{"formula": "ScAu2Al", "sg": "P63/mmc", "xc": "r2SCAN", "lightness in the CIE L*a*b* color space": 72, "color coordinate a*": 2, "CIE b*": -4, "C* (CIELAB color)": 5}
{"formula": "Hf4Ni3Rh", "sg": "Pmm2", "xc": "r2SCAN", "lightness in the CIE L*a*b* color space": 78, "color coordinate a*": 0.00, "CIE b*": 5, "C* (CIELAB color)": 5}
{"formula": "CrRh₂Pd", "sg": "R3̄m", "xc": "r2SCAN", "lightness in the CIE L*a*b* color space": 87, "color coordinate a*": 1, "CIE b*": 0.00, "C* (CIELAB color)": 1}
{"formula": "HfZrFeRh", "sg": "F4̄3m", "xc": "r2SCAN", "lightness in the CIE L*a*b* color space": 77, "color coordinate a*": -3, "CIE b*": 2, "C* (CIELAB color)": 4}
{"formula": "YSn₂", "sg": "Cmmm", "xc": "r2SCAN", "lightness in the CIE L*a*b* color space": 79, "color coordinate a*": 1, "CIE b*": 1, "C* (CIELAB color)": 2}
{"formula": "TaPd₅Pt₆", "sg": "Immm", "xc": "r2SCAN", "lightness in the CIE L*a*b* color space": 85, "color coordinate a*": 1, "CIE b*": 2, "C* (CIELAB color)": 2}
{"formula": "TaZnAl₄", "sg": "Pmmm", "xc": "r2SCAN", "lightness in the CIE L*a*b* color space": 84, "color coordinate a*": -3, "CIE b*": 0.00, "C* (CIELAB color)": 3}
{"formula": "YNi₃B", "sg": "Imma", "xc": "r2SCAN", "lightness in the CIE L*a*b* color space": 81, "color coordinate a*": -1, "CIE b*": 10, "C* (CIELAB color)": 10}
{"formula": "Ho₃Os₄Si₁₃", "sg": "Pm3̄n", "xc": "r2SCAN", "lightness in the CIE L*a*b* color space": 74, "color coordinate a*": 1, "CIE b*": 1, "C* (CIELAB color)": 2}
{"formula": "Sc₂Pd₄In₃", "sg": "P3̄m1", "xc": "r2SCAN", "lightness in the CIE L*a*b* color space": 71, "color coordinate a*": 6, "CIE b*": 3, "C* (CIELAB color)": 6}
{"formula": "Hf₃Ir₂CuAl₃", "sg": "P6̄2m", "xc": "r2SCAN", "lightness in the CIE L*a*b* color space": 78, "color coordinate a*": 3, "CIE b*": 2, "C* (CIELAB color)": 3}
{"formula": "BaZnGa", "sg": "P-1", "xc": "r2SCAN", "lightness in the CIE L*a*b* color space": 74, "color coordinate a*": 3, "CIE b*": 0.00, "C* (CIELAB color)": 3}
{"formula": "Fe₂Co₃", "sg": "I4/mmm", "xc": "r2SCAN", "lightness in the CIE L*a*b* color space": 75, "color coordinate a*": 3, "CIE b*": -2, "C* (CIELAB color)": 4}
{"formula": "RbAu₂Pb₂", "sg": "C2/m", "xc": "r2SCAN", "lightness in the CIE L*a*b* color space": 74, "color coordinate a*": 3, "CIE b*": -1, "C* (CIELAB color)": 3}
{"formula": "Y₂NiPt₃Ge₄", "sg": "P4̄m2", "xc": "r2SCAN", "lightness in the CIE L*a*b* color space": 75, "color coordinate a*": 8, "CIE b*": 5, "C* (CIELAB color)": 10}
{"formula": "Pd₂Pt₃Cu", "sg": "C2/c", "xc": "r2SCAN", "lightness in the CIE L*a*b* color space": 88, "color coordinate a*": 1, "CIE b*": 4, "C* (CIELAB color)": 4}